Simulation summary

optB88-vdW run on LaY5As6 (C2/m, monoclinic), (010) surface, 6.2 Å slab (remark: doubtful: it includes the strain energy of another functional's geometry) finished: γ_surf = 1.6 J/m²
r²SCAN+SOC run on NbWMo3 (I4mm), (100) surface, 7.9 Å film (remark: doubtful: it includes the strain energy of another functional's geometry) finished: γ_surf = 3.6 J/m²
mBEEF run on BiGaO3 (P21/c, monoclinic), (001) surface, 3.8 Å slab (remark: doubtful: it includes the strain energy of another functional's geometry) finished: γ_surf = 0.3 J/m²
r2SCAN run on V3C2 (Cmcm), (010) surface, 13.9 Å film finished: γ_surf = 3.9 J/m²
TPSS run on IrN2 (P21/c, monoclinic), (010) surface, 9.8 Å slab (remark: doubtful: it includes the strain energy of another functional's geometry) finished: γ_surf = 2.4 J/m²
SG4 run on Ta3Mo8 (C2/m, monoclinic), (001) surface, 11.9 Å slab (remark: doubtful: it includes the strain energy of another functional's geometry) finished: γ_surf = 3.6 J/m²
HSE06 run on K2Pd2CoS4 (Fmmm, orthorhombic), (110) surface, 7.9 Å slab (remark: doubtful: it includes the strain energy of another functional's geometry) finished: γ_surf = 0.7 J/m²
PBEsol run on Co8N (Fm-3m, cubic), (111) surface, 8.2 Å slab finished: γ_surf = 2.6 J/m²
HSE06 run on Pd3Se (I-4, tetragonal), (100) surface, 12.6 Å slab (remark: doubtful: it includes the strain energy of another functional's geometry) finished: γ_surf = 0.9 J/m²
EAM (force field) run on Fe4CoPd2Ni (P4mm, tetragonal), (110) surface, 5.6 Å slab finished: γ_surf = 1.7 J/m²
optB88-vdW run on MgYRh (P-62m, hexagonal), (10-10) surface, 12.5 Å slab (remark: doubtful: it includes the strain energy of another functional's geometry) finished: γ_surf = 1.3 J/m²
r2SCAN run on TiRhCuSn (F-43m), (110) surface, 4.4 Å film finished: γ_surf = 1.5 J/m²
mBEEF run on InSbTe4 (C2/m, monoclinic), (010) surface, 6.5 Å slab (remark: doubtful: it includes the strain energy of another functional's geometry) finished: γ_surf = 0.2 J/m²
HISS run on RuCo2Ni2 (C2/m, monoclinic), (100) surface, 7.2 Å slab (remark: doubtful: it includes the strain energy of another functional's geometry) finished: γ_surf = 2.0 J/m²
HSE06 run on MgTiIrPt (I-4m2, tetragonal), (100) surface, 4.1 Å slab (remark: doubtful: it includes the strain energy of another functional's geometry) finished: γ_surf = 1.9 J/m²
HSE03 run on TiPd3Zn2 (P4/mmm, tetragonal), (101) surface, 11.0 Å slab (remark: doubtful: it includes the strain energy of another functional's geometry) finished: γ_surf = 1.6 J/m²
HISS run on SrAg2Te2 (C2/c, monoclinic), (010) surface, 8.8 Å slab (remark: doubtful: it includes the strain energy of another functional's geometry) finished: γ_surf = 0.5 J/m²
PET-OMat-S (machine-learned potential) run on InGa4P2As3 (I-4m2, tetragonal), (100) surface, 4.0 Å slab finished: γ_surf = 0.5 J/m²
vdW-DF3-opt2 run on Rh5InAl4 (P4/mmm, tetragonal), (110) surface, 8.4 Å slab (remark: doubtful: it includes the strain energy of another functional's geometry) finished: γ_surf = 2.0 J/m²
r2SCAN run on PdNiF6 (R-3, rhombohedral), (10-10) surface, 7.1 Å slab finished: γ_surf = 1.2 J/m²
HISS run on CdHg2S3 (Imm2, orthorhombic), (100) surface, 12.4 Å slab (remark: doubtful: it includes the strain energy of another functional's geometry) finished: γ_surf = 0.3 J/m²
LDA run on V2MoCr (P4/mmm, tetragonal), (110) surface, 8.4 Å slab (remark: doubtful: it includes the strain energy of another functional's geometry) finished: γ_surf = 3.1 J/m²
r²SCAN+D4 run on Mg3S2Se (Immm, orthorhombic), (010) surface, 7.9 Å slab (remark: doubtful: it includes the strain energy of another functional's geometry) finished: γ_surf = 0.6 J/m²
r²SCAN+SOC run on Ga3NAsSb (Cm, monoclinic), (010) surface, 7.6 Å slab (remark: doubtful: it includes the strain energy of another functional's geometry) finished: γ_surf = 0.4 J/m²
HSE12 run on SrInP (P4/nmm, tetragonal), (100) surface, 10.7 Å slab (remark: doubtful: it includes the strain energy of another functional's geometry) finished: γ_surf = 0.8 J/m²
LDA run on La2Cu6P3 (P-62m, hexagonal), (10-10) surface, 6.2 Å slab (remark: doubtful: it includes the strain energy of another functional's geometry) finished: γ_surf = 1.2 J/m²
WC run on LaYAgZn (P4mm, tetragonal), (110) surface, 5.1 Å slab (remark: doubtful: it includes the strain energy of another functional's geometry) finished: γ_surf = 1.2 J/m²
HISS run on Sc2Pd3Sn2 (R3m, rhombohedral), (11-20) surface, 6.8 Å slab (remark: doubtful: it includes the strain energy of another functional's geometry) finished: γ_surf = 1.3 J/m²
r2SCAN run on LaPd4Sn2 (P42/mnm), (100) surface, 8.0 Å film (remark: doubtful: it includes the strain energy of another functional's geometry) finished: γ_surf = 1.0 J/m²
SevenNet-0 (machine-learned potential) run on RuRh4 (I4/m), (001) surface, 5.7 Å film finished: γ_surf = 2.0 J/m²
r²SCAN+D4 run on CaAuIn (Pnma, orthorhombic), (100) surface, 10.9 Å slab finished: γ_surf = 1.0 J/m²
r2SCAN run on Li9BiSb2 (Immm, orthorhombic), (001) surface, 20.8 Å slab finished: γ_surf = 0.6 J/m²